DFT results

Formula; Case; Theory; Remark; Energy of the transition state less that on the clean surface, both relative to the gas [eV]
breakdown of SiH(CH₃)₃* into SiH(CH₃)₂* and CH₃* on an Mo(110) surface carrying a preadsorbed Si layer of 10.7 atoms per nm²; 1.12 nm² cell; optB88-vdW//rev-vdW-DF2; "the same calculation in rev-vdW-DF2 missed its lab check on clean surfaces' barriers; the clean surface's value is doubtful; it binds differently on the clean surface"; 0.43
CH₃CH(CH₃)OH* → CH₃C(CH₃)OH* + H* on acac-precovered Rh(111) (1.9 acac/nm²); 1.57 nm² cell, acac: acetylacetonate; optB88-vdW//rev-vdW-DF2; "the same calculation in rev-vdW-DF2 missed its lab check on clean surfaces' barriers; the barrier may be too high, as the path starts above the reactants' lowest state; the clean surface's cell may differ in width"; 0.09
elementary step Zn(C₂H₅)₂* → Zn(C₂H₅)* + C₂H₅* on the Ir(111) surface precovered by acetylacetonate (3.1 per nm²); 1.61 nm² cell, acac: acetylacetonate; optB88-vdW//rev-vdW-DF2; "the same calculation in rev-vdW-DF2 missed its lab check on clean surfaces' barriers; the layer has a lower arrangement that the search missed; the layer rearranges into a higher form than its reference, and a lower one may exist; the search may have missed a lower arrangement of the layer; getting through the layer probably has a higher barrier; it binds differently on the clean surface; the clean surface's cell may differ in width"; 1.80
H₂O* → OH* + H* on acac-precovered Ru(0001) (2.5 acac/nm²); 1.59 nm² cell, acac: acetylacetonate; optB88-vdW//rev-vdW-DF2; "the same calculation in rev-vdW-DF2 missed its lab check on clean surfaces' barriers; the clean surface's cell may differ in width"; -0.18